Calculated properties

At the r²SCAN level, an isolated sheet of SnZrS₂Se₂ (in-plane ε_xx = ε_yy = +1%) shows an average nearest-neighbour interatomic distance of 2.609 Å, a thickness between the outermost atoms of 3.165 Å, a shortest S–neighbor distance in the first coordination shell of 2.542 Å and a longest S bond length in the first coordination shell of 2.705 Å.